compound, symmetry, method, magnetic moment [μB/atom]
spinel CdIn2Se4, -, r²SCAN, 0.00
rhombohedral MgHfAs2, R-3m, r²SCAN, 0.00